formula  symmetry  case  method  remark  result
diamond (carbon)  -  Be_C-Be_C, charge +1, spin 1/2, about Cs symmetry, nucleus: C with 4 C at 1.54 to 1.56 Å, 2.46 Å from the atom with the most spin  PBEsol on HSE06 geometries  -  A_iso(¹³C) 9.00 MHz; dipolar ¹³C hyperfine coupling constant T (A∥ = a_iso + 2T) 3.24 MHz; Voronoi spin population of the atom 0.022 electrons
CH3F adsorbate on the Si termination of HfSi(210) (axis convention b < c < a)  -  -  rev-vdW-DF2  -  shortest F–Hf bond length between adsorbate and surface 2.33 Å; longest intra-adsorbate C-H bond length 1.10 Å; C–F bond length in the adsorbate 1.44 Å
amorphous In-Zn-O with In:Zn = 5:1  -  O atom (of a hydroxyl; neighbours In at 2.24 Å (which has 6 O), In at 2.37 Å (6 O), In at 2.46 Å (6 O); H at 0.971 Å; 0.97 Å from the defect) at interstitial H (charge +1; as a hydroxyl; nearest metals In at 2.7 Å, Zn at 2.7 Å, In at 2.8 Å, In at 2.9 Å and In at 3.2 Å)  r2SCAN with a full core hole  such values missed their lab check; a learned potential made the glass; includes a lasting rearrangement of the glass  change in oxygen K-edge X-ray absorption onset energy from that of the same atom without the defect 1.34 eV; O K-edge XAS centroid shift vs. the same atom in the defect-free structure 0.89 eV
HfO2/SiO2 on s-Si0.75Ge0.25(001) (pseudomorphic to Si)  -  O atom (bonded to 2 Si at 1.62 Å with an angle of 148°; 3.3 Å from the defect's centre; 2.5 Å into the amorphous SiO2 from the Si0.75Ge0.25/SiO2 interface at the channel's upper face) at a Si dangling bond (backed by one Ge, one O and one Si) with added NH2 (charge 0; 0.3 Å into the amorphous SiO2 from the Si0.75Ge0.25/SiO2 interface at the channel's upper face) in a stack  r2SCAN ΔSCF on HSE06 geometries  atoms' shifts narrowly missed their lab check; one small model of the interface; the alloy is an ordered stand-in  O 1s BE shift vs. the same atom without the defect 0.09 eV
TiN(111) with a full NH adlayer extending the nitrogen sublattice  -  surface N atom (bonded to 2 H and 3 Ti; donating an H bond to Br; 0.2 Å above the adsorbate-free surface's top heavy atom) beside reacted HBr (split into Br (with no bond to the surface) and H (on N)), coverage 1.08 per nm²  RPBE ΔSCF on r2SCAN+rVV10 geometries  its lab check passed, but had no case like this; an idealized termination; other products may be lower  N 1s binding energy (referenced to the Fermi level, calibrated to one measured line) 397.68 eV; N 1s core-level shift with respect to the substrate line 0.46 eV
trimolybdenum silicide (Mo3Si)  No. 223  Co diffusion by exchange with a vacancy, on Mo's site, paired with a vacancy of Mo  DFT-r2SCAN  -  cobalt Bader net charge in the minimum-energy state -0.12 e; magnetic moment of Co in the lowest-energy state 1.36 μB; ΔV_rel (ground state) -9.6 Å3; shortest Co-Mo distance in the lowest-energy state 2.43 Å; shortest Co-Si distance in the lowest-energy state 2.64 Å
surface-hydroxylated m-HfO2(-111) (2.3 OH_t and 2.3 OH_br per nm²)  -  C atom (in C12H29N3Ta; bonded to N and 3 C) of the adsorbed product of the step O-H* + Ta(NtBu)(NEt2)3 → O-Ta(NtBu)(NEt2)2* + HNEt2, coverage 0.76 per nm²  r2SCAN ΔSCF on r2SCAN+rVV10 geometries  its lab check passed, but had no case like this; the product may have lower forms  C 1s core ionization energy (relative to the vacuum level of the surface with no adsorbate, calibrated using one experimental peak) 290.66 eV
polar orthorhombic HfO2 (space group Pca2_1) with 6.25% of the cations replaced by La and 6.25% by Ta  -  clamped to the polar phase's (001) plane at 0% biaxial strain, in its own lowest orientation, one quasi-random Hf28La2Ta2O64 cell  DFT-PBEsol  not checked against measurements  total energy difference with respect to the Pca2_1 ferroelectric film 0.0 meV per formula unit
reaction SiCl4* → SiCl3* + Cl* on Si-terminated PtSi(011) (axes b < a < c) precovered with 3.8 CH3 per nm²  -  1.58 nm² cell  RPBE//rev-vdW-DF2  the saddle is mainly another motion than the bond's breaking  TS energy vs. gas-phase reactant 1.10 eV
non-crystalline TiO2  -  reaction Ti-O + H2S → Ti-SH + H-O of one molecule with one Ti-O bond, at one 1.88 Å bond picked for a low transition state, with the attacked Ti bonded to 6 O, and the leaving O to 3 Ti at angles of 94° and 131° to the bond  PBE0-D3(BJ) on r2SCAN+rVV10 geometries  a learned potential made the glass; the attacked bond doesn't fully break  calculated Γ-point band gap of the product supercell 3.72 eV
Ca dissolved interstitially in a-Si:H with 10% H  -  charge +1, mean over cells' lowest sites  DFT-r2SCAN  this method missed its lab check; a learned potential made the glass; charge or spin leaves the guest in some cells  d_min(Ca–X), X = any neighbouring atom 2.55 Å
gaseous BOF2  -  name: difluorooxoboron  binary-encounter-Bethe (BEB) theory on G0W0 levels//ωB97X-D3(BJ)  this method missed its lab check  peak electron-impact TICS 5.03 Å²
InSb (F-43m) with C replacing 1.56% of the Sb atoms (2.3×10²⁰ cm⁻³)  -  periodic array of neutral dopants, at the undoped r2SCAN+rVV10 lattice, site symmetry -43m  DFT-r2SCAN  not checked against measurements  mean radius R_1 of the first coordination shell of C 2.260 Å; displacement Δr of C relative to the host lattice site 0.00 Å; average bond length of the replaced host atom before doping 2.824 Å
one gallium atom on an unsupported 1H-WSe2 monolayer with two neighbouring columns of selenium removed  -  -  HSE06+rVV10 on r2SCAN+rVV10 geometries  not checked against measurements; leaving the opening costs more  permeation barrier across the sheet, referenced to the landing site 0.50 eV; ΔE‡ for passage through the sheet from the most stable site 0.73 eV
step HCOOH* → HCOO* + H* on hfac-precovered Rh(111) (1.3 hfac/nm²)  -  1.57 nm² cell, hfac: hexafluoroacetylacetonate  r2SCAN+rVV10//rev-vdW-DF2  the same calculation in rev-vdW-DF2 missed its lab check on clean surfaces' barriers; the slab's lower magnetic state isn't used  forward barrier E_a,fwd, referenced to the adsorbed reactant 0.47 eV; reverse activation energy relative to the separately adsorbed products 1.17 eV
*Hf(NH)F → *Hf(NH) + *F on the Hf/N-terminated HfN(100) facet  -  -  RPBE//rev-vdW-DF2  -  forward barrier E_a,fwd, referenced to the adsorbed reactant 1.43 eV
ruthenia (RuO2)  No. 136  F_i, most stable site, F taken from HF with release of H2  r2SCAN+rVV10 on rescaled r2SCAN geometries  not checked against measurements; run without spin, though r2SCAN would give the crystal moments  E_sol (no ZPE) 4.37 eV; dissolution energy with r2SCAN zero-point correction 4.33 eV
a Si dangling bond (backed by two Si and one O) near the interface of Al2O3 on Si(001)  -  0.6 Å into the Si from interface 2, the lower (001) face of Si against Al2O3, total charge 0, reaction: Si-H + HF → Si-F + H2  DFT-r2SCAN  one path at one site in one model; r2SCAN's zero-point terms may not suit the hybrids; only H's modes are counted, with one too many at the saddle; not checked against measurements  zero-point vibrational energy (ZPVE) correction to the forward barrier height, with H -0.017 eV; zero-point vibrational energy (ZPVE) correction to the forward barrier height, deuterium case -0.012 eV; change in reverse barrier height due to zero-point energy, H case 0.090 eV; ZPVE correction to the reverse reaction barrier with D 0.064 eV; zero-point energy correction to the reaction energy, with hydrogen -0.107 eV; zero-point energy contribution to ΔE of reaction, with deuterium -0.076 eV
adsorbate-free Cu(111)  -  C atom (bonded to 3 H and C; C-C 1.51 Å; one of 6 alike) of intact adsorbed Ti(OiPr)4, coverage 0.67 per nm²  RPBE ΔSCF on r2SCAN+rVV10 geometries  its lab check passed, but had no case like this; the hole is probably overscreened in this small cell  C 1s binding energy (referenced to the Fermi level, calibrated to one measured line) 285.31 eV
β-Si3N4(0001) surface with 6.0 NH2/nm² and 6.0 NH/nm²  -  reaction N-H* + VCl4 → N-VCl3* + HCl (first ligand exchange), 1.50 nm² cell  transition-state theory on r2SCAN+rVV10  this method missed its lab check on barriers; a lower path may exist  base-10 logarithm of the per-site rate (s⁻¹, per free site) of barrier crossing from the gas at 1 Torr and 100 °C 1.6; base-10 logarithm of the per-site rate (s⁻¹, per free site) of barrier crossing from the gas at 1 Torr and 200 °C 1.4; base-10 logarithm of the per-site rate (s⁻¹, per free site) of barrier crossing from the gas at 1 Torr and 300 °C 1.2; base-10 logarithm of the per-site rate (s⁻¹, per free site) of barrier crossing from the gas at 1 Torr and 400 °C 1.1; log10 of the rate coefficient in s⁻¹ for crossing the barrier out of the adsorbed state at 100 °C 1.7; log10 of the rate coefficient in s⁻¹ for crossing the barrier out of the adsorbed state at 200 °C 4.1
gas-phase ligand exchange Al(CH3CH(CH3)O)(CH3)2 + GeH4 → AlH(CH3)2 + GeH3OCH(CH3)2  -  -  PW6B95-D3(BJ)//ωB97X-D3(BJ)  not checked against measurements; the saddle lies below the separated products  enthalpic barrier at 298 K from infinitely separated reactants along the singlet reaction path 37.9 kJ mol⁻¹
magnesium interfacial diffusion at the coincidence-lattice interface of Cu(111) against O-terminated SiO2 α-quartz (0001)  -  matched at 4:1 surface cells, rotated by 0°, SiO2 strained by 2.8% and 2.8%  DFT-r2SCAN  this method missed its lab check; an idealized interface; the defect probably lies lower away from the interface  relative energy of substitutional Mg, referenced to the most stable Mg state there 1.03 eV
Si on C's site near the interface of Al2O3 on 4H-SiC(0001)  -  5.8 Å into the 4H-SiC from interface 2, the C face, (000-1), of 4H-SiC against Al2O3, at a site bonded to 4 Si  HISS  one site in one model; the same calculation in HSE06 missed its lab check  effective correlation energy U_eff at charge state +1 0.67 eV
α-cristobalite SiO2(101) slab bearing 4.9 single silanols (≡Si-OH) per square nanometer of surface  -  band of the bend of OH bonded to Hf (one mode per cell) at the reacting site after the step Hf-O-H* + Ti(OMe)4 → Hf-O-Ti(OMe)3* + MeOH (earlier: HfCl4 binds at O-H and loses Cl as HCl, then H2O replaces the grafted group's Cl with OH, releasing HCl (three times)), 1.6 nm² cell  DFT-PBEsol  such values missed their lab check in r2SCAN+rVV10; the product may have lower forms; less sure, as it couples to atoms that were held  wave number (harmonic) 401 cm^-1
elementary step Ir(CH2CHCH2)(CO)3* → Ir(CH2CCH2)(CO)3* + H* on NH-covered Ir(211) with 7.7 preadsorbed NH per nm²  -  1.82 nm² cell  rev-vdW-DF2  this method missed its lab check on clean surfaces' barriers; an adsorbed state may be short-lived; it may split as it lands; the barrier may be far too high, as the path may not begin at the reactant's lowest pose  forward barrier E_a,fwd, referenced to the adsorbed reactant 0.59 eV
a regular Ge-Ge bond near the interface of nitrided GeO2 on Ge(001)  -  0.1 Å into the amorphous GeO2 from interface 2, at a site bonded to 3 Ge + 1 O  HISS  one site in one model; one charge is only metastable; not converged with the cell's size; the same calculation in HSE06 missed its lab check  defect level (0/-1) above E_V of germanium 2.58 eV
CO (one molecule) on free-standing h-BN monolayer with a mono-H-terminated 13-atom pore (the three rings about one B, 9 rim atoms)  -  -  rev-vdW-DF2 on r2SCAN+rVV10 geometries  r2SCAN+rVV10 missed its lab check on the few such cases measured  E(physisorbed system) − E(clean surface) − E(free adsorbate) -0.142 eV
Zn3/MoS2 monolayer, freestanding, with 1 in 16 top S atoms vacant  -  lowest form found, unreacted with the surface  r2SCAN+rVV10  this method missed its lab check  ΔE per atom relative to bulk metal 0.67 eV; cluster binding energy per atom with respect to atoms in vacuum (> 0 if bound) 1.02 eV
decomposition of Al(CH3)3* to Al(CH3)2* + CH3* on acac-covered Al/Sc-terminated Al3Sc(111) at 2.5 acac/nm²  -  2.03 nm² cell, acac: acetylacetonate  harmonic transition-state theory on rev-vdW-DF2  this method missed its lab check on clean surfaces' barriers; the layer rearranges into a higher form than its reference, and a lower one may exist  log10(k_1/s⁻¹), forward step, T = 200 °C 6.3; log10(k_1/s⁻¹), forward step, T = 300 °C 7.4; log10(k_1/s⁻¹), forward step, T = 400 °C 8.2; log10(k_rev/s⁻¹) at 300 °C, per site at unit coverages 3.9; log10(s_r) at 300 °C, with s_r the reactive sticking coefficient without blocking by the layer -3.7
an N dangling bond (backed by two Si) near the interface of Si3N4 on the polar faces of Al0.25Ga0.75N  -  2.4 Å into the amorphous Si3N4 from interface 2, the N face, (000-1), of Al0.25Ga0.75N against Si3N4, total charge 0, reaction: N-H + H′2 → N-H′ + HH′  r2SCAN+rVV10  one path at one site in one model; an end point may not be fully relaxed; more than one step, with one saddle converged; not checked against measurements  ΔE‡ (forward) 1.18 eV
Ni substituting for one Si atom in the top layer of the Co/Si-terminated CoSi2(110) surface  -  Ni relaxes off the site  r2SCAN+rVV10 on rescaled rev-vdW-DF2 geometries  the same calculation in rev-vdW-DF2 missed its lab check on pure metals; metastable, as the impurity lies lower away from the site  energy change on replacing one Si with Ni (solid Si and ferromagnetic solid Ni reservoirs) 0.64 eV; energy of segregation from the corresponding site 3.8 Å deep to this site (negative if favorable) -0.57 eV
N2 adsorbed on Ru(0001) already carrying 2.9 CH2CHCH2 adsorbates per square nanometre  -  1.02 nm² cell  rev-vdW-DF2  -  sum of net atomic Bader charges over the adsorbate -0.35 e; change in surface work function after adsorption 0.26 eV; highest harmonic vibrational frequency of the adsorbate 2051 cm^-1